compound; space group; case; method; result
Si: the Si(001) surface with 1 Al and 2 O added, structure 8b07bf; -; -; our DFT code (PBEsol); ΔE vs. initial structure -2.17 eV
AcTiRh; P4/nmm; -; r2SCAN meta-GGA; calculated band gap E_g 0.00 eV
TlAcTe2(111) slab; Fm-3m; -; r²SCAN+rVV10; ionisation energy 4.74 eV
ScTi; P4/mmm; -; r2SCAN meta-GGA; formation energy 0.13 eV per atom
Tl2ZnF4; C2/m; -; r2SCAN meta-GGA; net spin moment 0.00 Bohr magnetons per atom
CHFClI; -; -; our DFT code (PBE-D3); "lattice energy of the crystal (U_L) 46.5 kJ mol⁻¹; molar vol. 65.2 cm³/mol; D_calc 2.98 g/cm3"
K2HgSiO4; C2; -; DFT-LDA; net spin moment 0.00 Bohr magnetons per atom
PtSc3TeI2; R3m; -; r²SCAN+rVV10; volume 27.1 Å³ per atom
LiSnS2; P-3m1; -; r²SCAN+rVV10; "D_calc 4.06 g/cm3; E_compound − E_competing phases 129 meV/atom; cohesive energy per atom 3.61 eV per atom; DOS at the Fermi level 0.40 per eV per atom"
Yb3Au2Te4; F-43m; -; r²SCAN+rVV10; formation energy -1.22 eV per atom
Ba2ThP2; P-3m1; -; r²SCAN+rVV10; formation energy -1.30 eV per atom
Th2COF2; P2/m; start: r²SCAN; G0W0 from r²SCAN; "minimum direct band gap E_g (G0W0 on r2SCAN) 2.82 eV; offset of the smallest direct gap above the band gap in G0W0 starting from r2SCAN 0.15 eV"
GaAlSeS2; P-3m1; -; r²SCAN+rVV10; volume 21.1 Å³ per atom
ZnTe grown in a hydrogen ambient (10^0 bar, 900 °C, anion share 0.1) with As at a doping level of 10^18.5 cm⁻³ and given a post-growth anneal at 375 °C; -; -; VASP (PBEsol); "log10 of the hole concentration in cm⁻³ 18.44; log10 of the compensating charge density in cm⁻³ 14.09; supersaturation Δμ -0.960 eV"
Cs2SnO2(11-1) slab; P21/c; -; r²SCAN+rVV10; surface energy per unit area 0.30 J/m^2
defect chalcopyrite ZnGa2S4; I-4; -; r²SCAN+rVV10; volume 20.6 Å³ per atom